Computed values

According to r2SCAN+rVV10, a surface Al atom (bonded to 3 O, and to F of the adsorbate; 0.2 Å below the adsorbate-free surface's top heavy atom) beside intact adsorbed WF6 on bare amorphous Al2O3 (coverage 0.90 per nm²) (remark: one small patch, and a learned potential made the glass; partly dissociated, with a bond stretched by over 18%; at best metastable, as a reacted form is lower) has a shortest Al–O bond of 1.67 Å, an Al-O bond length (max) of 1.79 Å and a length of the Al-F bond to the adsorbed species of 1.75 Å.